DFT results

DFT-PBEsol gives Cu2SnSiS4 [I-42m] (on the lattice of Cu2CoSiS4) a frequency of the lowest Γ-point optical mode (negative values denote imaginary frequencies) of -105.0 cm^-1.

MACE-MPA-0 (machine-learned potential) gives Ba2Zn2As2O [I4/mmm] a V/N of 24 Å^3/atom.

MVS gives Cs2PoI6 [I4/m] an electron effective mass m* of 0.35 m_e.

hybrid DFT (HSE06) gives PbH$_2$CdO$_2$Cl$_2$ [P3m1] a crystallographic density D$_x$ of 5.173 g/cc, a mean nearest-neighbor separation of 1.769 Å, an a-axis length of 3.901 Å, a c of 10.34 Å and a mean distance d$_{avg}$ of the 3 nearest atoms from the Pb site of 2.440 Å.